First-principles data

barium gallate (space group Fd-3m, no. 227) | LDA (remark: doubtful: it includes the strain energy of another functional's geometry) | enthalpy of formation: -2.2 eV atom⁻¹
Hf2NiAu (space group P4mm) | WC (remark: doubtful: it includes the strain energy of another functional's geometry) | enthalpy of formation: -0.4 eV atom⁻¹
VGa (space group Cmcm) | LDA (remark: doubtful: it includes the strain energy of another functional's geometry) | enthalpy of formation: -0.1 eV atom⁻¹
distrontium germanide (space group Fm-3m, no. 225) | PBEsol | enthalpy of formation: -0.5 eV atom⁻¹
Ca2Y2AgAuTe6 (space group Amm2, no. 38) | BEEF-vdW | enthalpy of formation: -1.1 eV atom⁻¹
Hg7STe6 (space group R-3m) | r2SCAN+SOC (remark: doubtful: it includes the strain energy of another functional's geometry) | enthalpy of formation: -0.1 eV atom⁻¹
TaW2ReP4 (space group C2) | r2SCAN | enthalpy of formation: -0.5 eV atom⁻¹
intermetallic Ti3Au (space group I4/mmm, no. 139) | TPSS | enthalpy of formation: -0.2 eV atom⁻¹